Calculations on an O atom (bonded to 1 In, 1 Ga and 2 Zn at 1.87 to 2.21 Å) in low-density a-InGaZnO₄ model with ρ = 5.24 g·cm⁻³ (melt-quench model no. 2, without defects) with HSE06 on r²SCAN geometries (remark: such values missed their lab check; a learned potential made the glass) yield a C_Q(¹⁷O) of 3.38 MHz. Calculations on one H2 molecule on free-standing pristine monolayer InSe (in its physisorption well) with r²SCAN+rVV10 yield a vertical distance from the center of mass (COM) to the sheet's midplane of 5.65 angstrom, an acute angle between the molecule's axis and the sheet's normal of 77 degrees, a net Bader charge on the molecule of 0.00 e, a minimum molecule–sheet distance d(H_mol–Se_sheet) of 3.47 angstrom, a H-H bond length in the molecule of 0.743 Å and a maximum atomic displacement Δr_max within the membrane of 0.01 angstrom. Calculations on HCl adsorbed on β-Si3N4(0001) with 6.0 NH2 and 6.0 NH per nm² (coverage 0.67 per nm², intact) with rev-vdW-DF2//r²SCAN+rVV10 (remark: not checked against measurements; at best metastable, as a reacted form is lower in r2SCAN+rVV10) yield an adsorption energy (negative if bound) of -0.13 eV. Calculations on Y-doped wurtzite Al₀.₇₅Sc₀.₂₅N with Y on 16.7% of cation sites ((0001) epitaxial film, biaxial strain of 0%, alloy modelled by one Al₂₈Sc₁₂Y₈N₄₈ SQS, spatially uniform P reversal passing through hexagonal BN-like layers) with r²SCAN+rVV10 yield a volume per cation site (TS) of 22.66 Å^3, a c/a ratio at the transition state of 1.390 and a computed band gap Eg (at the transition state) of 1.68 eV. Calculations on the reaction dmbd* + O* → CH3C(CH2)C(CH2)CH2* + OH* on Ru(10-15) (dmbd: 2,3-dimethylbutadiene) with r²SCAN+rVV10//rev-vdW-DF2 (remark: the same calculation in rev-vdW-DF2 missed its lab check) yield a ΔE‡ from the separately adsorbed reactants of 1.80 eV. Calculations on a Fe_Si center in sinoite (Si₂N₂O) (charge -1, spin 5/2, about C1 symmetry, nucleus: N with 2 Si at 1.67 to 1.68 Å and 1 Fe at 1.89 Å, 1.89 Å from the atom with the most spin) with DD-PBE0 on HSE06 geometries (remark: the sign means little, as η is near 1) yield a ¹⁴N quadrupole coupling constant e²qQ/h of -1.18 MHz. With HSE06, we obtain for a F_N center in cubic BN (charge state q = 0) (remark: from a small supercell, whose images affect the defect strongly) a distance between F and its nearest B neighbour of 1.52 angstrom and a d(F–B) for the 2nd–4th nearest B atoms of 1.93 angstrom. With PBE0-D3(BJ)/SMD//B3LYP-D4 with 12 explicit outer waters, we obtain for the aqueous half-reaction [Ce(OH)4(H2O)2] + H⁺ + e⁻ ⇌ [Ce(OH)3(H2O)3] (remark: the method's mean absolute error on like measurements is 0.19 V) a standard reduction potential E° versus the standard hydrogen electrode of 1.54 V.